DFT results

r²SCAN predicts that Na2HgGeSSe3 (space group Cm) has an average distance d_avg from Na to the 4 nearest atoms of 2.933 Å.
HSE06 gives Ba2La2NaAgS6 (space group Amm2) an average distance d_avg from Na to the 4 nearest atoms of 2.600 Å.
PBEsol predicts that Na2ZnGeSe4 (space group Pc) has an average distance d_avg from Na to the 4 nearest atoms of 2.957 Å.
HSE06 predicts that Cs2NaLiMn2Te4 (space group C222) (remark: not the ground state) has an average distance d_avg from Na to the 4 nearest atoms of 2.941 Å.
PBEsol gives Na2LiH3I2ClBr3 (space group P1) an average distance d_avg from Na to the 4 nearest atoms of 2.885 Å.